Calculated properties

Within hybrid DFT (HSE06), gold at an interstitial site (Auᵢ) in fluorite CaF₂ (remark: a lower state may be missing; the guest may have taken a host atom's site; spin-orbit coupling matters here, and is left out; less sure for a partly filled d or f shell; the carriers may be the host's own; a charge may not be stable; the host's gap may be too narrow; this method missed its lab check) is found to have a (3+/2+) thermodynamic transition level above the valence band edge of 1.89 eV and a (3+/2+) thermodynamic transition level below the conduction band edge of 7.56 eV. The complex formed by carbon incorporated on the oxygen sublattice and silicon incorporated on the hafnium sublattice (CO–SiHf) in monoclinic HfO₂ in #14 (O site in a shell of 4 Hf, mean radius 2.20 Å, charge states +2 and +1 with net moments of 0 μB and 1 μB respectively, the +2 state being metastable) was studied in DFT (r2SCAN) (remark: it has rearranged away from the named sites; one charge is never the lowest (negative U); this method missed its lab check), where its (2+/+) thermodynamic transition level above the valence band edge equals 1.58 eV and its (2+/+) thermodynamic transition level below the conduction band edge equals 3.01 eV.